Calculated properties

1. TaNiZn (Pmma): r2SCAN interband ε2 (0.5 eV) 46, interband ε2 (0.75 eV) 41, interband ε2 (1 eV) 41, interband ε2 (1.25 eV) 31, interband ε2 (1.5 eV) 29, interband ε2 (2 eV) 25
2. Y6Mg5Au (Cmmm): r2SCAN nearest neighbours (Y–Au) 3.14 Å, nearest neighbours (Y–Mg) 3.20 Å
3. La6As3Se2S (C2/m): r2SCAN+rVV10 plasma frequency 3.97 eV, rms Fermi velocity 6.75 ×10⁵ m/s, resistivity times mean free path 21.8 ×10⁻¹⁶ Ω m², lowest plasma frequency 3.85 eV, highest plasma frequency 4.16 eV, resistivity times mean free path along best axis 20.2 ×10⁻¹⁶ Ω m²
4. Mg2ZnIn (Pmmm): r2SCAN width of hyperbolic range 0.00 eV, mean interband ε2 from 800 to 2500 nm 23